When an intermediate of the gas-phase ligand exchange Hf(N(CH3)2)3Cp + AlH3 → HfH(N(CH3)2)2Cp + AlH2(N(CH3)2) (singlet state, after bond formation but before bond cleavage) is calculated with r2SCAN-D4//ωB97X-D3(BJ) (remark: not checked against measurements), the enthalpy at 298 K relative to the separated reactants is -163.1 kJ/mol.
We ran HISS on V_O defect in the interface region of Al2SiO5 on GaN(0001) (0.8 Å into the amorphous Al2SiO5 from interface 1, the Ga face, (0001), of GaN against Al2SiO5, total charge 0, reaction: the O vacancy + H2 → 2 H on its cations) (remark: one path at one site in one model; not checked against measurements) and found that its reverse barrier is 1.30 eV.
When H_i defect in amorphous In-Zn oxide, cation ratio In:Zn = 1:2 (sample #3, 156 atoms) is calculated with r2SCAN + transition-state theory (remark: a learned potential made the glass; the activation energy is too high, to judge by measurements), the log10 of the defect's diffusivity in cm²/s (charge +1, at 100 °C) is -16.6, the log10 of the defect's diffusivity in cm²/s (charge +1, at 200 °C) is -13.5, the log10 of the defect's diffusivity in cm²/s (charge +1, at 300 °C) is -11.4 and the log10 of the defect's diffusivity in cm²/s (charge +1, at 400 °C) is -9.9.
When rutile TiO2 with 1 substitutional Zn_Ti and 1 interstitial Zn in 16 formula units (lowest-energy config. found, stress = 0, SG Cm) is calculated with GGA-PBEsol (remark: not checked against measurements; the rutile cell can't hold a distortion that may lower it), the lowest zone-center optical phonon (49-atom cell, no LO-TO splitting) is 64 cm-1 and the highest zone-center optical phonon (49-atom cell, no LO-TO splitting) is 808 cm-1.